We ran transition-state theory on r2SCAN+rVV10 on the etch step (*O)2SiF2 + MeOH(g) → (*O)SiF2(OCH3) + *OH (MeOH breaking the Si-O back bond; once the site has reacted with 1 HF) on hydroxylated α-cristobalite SiO<sub>2</sub>(101) (4.9 OH/nm², single silanols) (in-plane cell area of 1.63 nm²) (remark: this method missed its lab check on barriers; a higher saddle may lie on the way) and found that its log₁₀[r(1 Torr, 250 °C)/s⁻¹] for reaction from the gas phase (r per free site) is -2.7, its log₁₀[r(1 Torr, 600 °C)/s⁻¹] for reaction from the gas phase (r per free site) is -1.2, its log10 of the elementary-step rate constant in s⁻¹ from the adsorbed state at T = 25 °C is -7.1, its log10 of the elementary-step rate constant in s⁻¹ from the adsorbed state at T = 250 °C is 0.8 and its log10 of the elementary-step rate constant in s⁻¹ from the adsorbed state at T = 600 °C is 5.1. When the etch step H(g) → H (on the site's own Si), with the surface's Si-Si (the named bond) parted, which frees SiH2(OH)2 (the first reaction of H• near the Si-Si back bond of (*Si)SiH(OH)2) on Si(111) with one H on each top Si atom (cell area 1.15 nm²) is calculated with transition-state theory on HSE06-D3(BJ)//r2SCAN+rVV10 (remark: this method missed its lab check on barriers; another bond may react more easily; semilocal DFT tends to lower or remove radicals' barriers), the log10 of the rate of passing over the activation barrier in s⁻¹ per available site, gas reactant at 1 Torr, 25 °C is 1.3, the log10 of the rate of passing over the activation barrier in s⁻¹ per available site, gas reactant at 1 Torr, 250 °C is 2.8 and the log10 of the rate of passing over the activation barrier in s⁻¹ per available site, gas reactant at 1 Torr, 600 °C is 3.6.